Q: What does DFT-PBEsol give for a (10-11) film of Mg8Ag6Sn (about 13 Å thick (on the ordered crystal's own axes))?
A: The WF is 4.03 eV.

Task: estimate the DFT (r2SCAN) result for a neutral Ti vacancy (13-fold site) in Ti4HfN in No. 2 (36-atom supercell, referenced to the pure elements).
Answer: ΔEf 3.20 eV

Task: estimate the r²SCAN+D3(BJ) result for Zr4Te5S3 in Cm.
Answer: ρ 5.337 g/cm3, mean nearest-neighbour (NN) spacing 2.701 Å, cell length a 27.14 Å, unit-cell parameter b 3.850 Å, unit cell dimension c 6.656 Å and β (conventional cell) 100.5 deg

Q: What does r²SCAN+SOC give for a neutral Mg-on-La antisite defect in AgLaMg2 in No. 216 (64 atoms/cell)?
A: The density of electronic states g(E) within roughly 0.4 eV on either side of the Fermi level is 0.633 states/eV per atom.

Q: What does DFT (LDA) give for a N-for-O substitution (site 2 of 3) in Cu2Sr3O5 in No. 71 (sublattice concentration 1/25) (remark: doubtful: it includes the strain energy of another functional's geometry)?
A: The energy of substitution is 4.48 eV.

Task: estimate the HISS result for a neutral S-on-Te antisite defect in a sheet of ordered GaTe0.5S0.5 (32 atoms/cell) (remark: doubtful).
Answer: electron affinity χ 3.94 eV

Q: What does TPSSh give for Se substituting for Mg in MgCN2 in R-3m (6.25% Se)?
A: The calculated max. energy gap near EF is 2.969 eV and the calculated energy gap between occupied and unoccupied states is 2.969 eV.

Task: estimate the rMGGAC result for WNbSe4 in No. 8.
Answer: density of electronic states g(E) within roughly 0.4 eV on either side of the Fermi level 0.387 states/eV per atom

Q: What does PBEsol+DMFT give for the (1 0 0) face of Pd8Ta in No. 139 (8.2 Å thick film)?
A: The highest long-lived on-site d-electron moment in the paramagnetic (PM) phase is 0.044 Bohr magnetons, the largest instantaneous d-shell magnetic moment is 0.730 Bohr magnetons and the effective mass enhancement is 1.049.

Q: What does PET-OMat-S+D3(BJ) (machine-learned potential) give for ordered In0.4Ga0.6As0.8Sb0.2 in No. 44?
A: The G_VRH is 30.58 GPa, the Hill-averaged Young's modulus is 77.95 GPa, the Poisson's ratio from the Hill-averaged bulk and shear moduli is 0.275, the Vickers hardness predicted by an empirical model is 4.618 GPa, the isotropic aggregate VP is 4.254 km s⁻¹ and the shear sound speed (polycrystalline) is 2.372 km s⁻¹.

Task: estimate the DFT (r2SCAN) result for the (0 1 0) face of VTi2Si2Ge in No. 65 (4.3 Å thick film).
Answer: E_surf 1.06 J/m²

Q: What does DFT-PBEsol give for Mo substituting for Ta (site 2 of 3) in TiTa5C3 in R3 (1 in 20)?
A: The density of electronic states g(E) within roughly 0.4 eV on either side of the Fermi level is 0.475 states/eV per atom.

Task: estimate the DFT (r2SCAN) result for Sc6GeTe5 in No. 12.
Answer: average distance d_avg from Te to the 6 nearest atoms 2.984 Å

Q: What does DFT (r2SCAN) give for HfNi2Si in No. 51?
A: The formation energy per atom is -0.60 eV per atom.

Task: estimate the SCAN+rVV10 result for Pd2CuPt3Rh3Ti3 in No. 2 (remark: doubtful: it includes the strain energy of another functional's geometry).
Answer: ΔE_mix vs. Pmmm TiRhPtPd and Pmmm TiRhPtCu 0.582 meV per atom

Task: estimate the EV93 result for a sheet of W2Mo3S6Se4 in Cm (1 layer).
Answer: calculated smallest direct gap 1.601 eV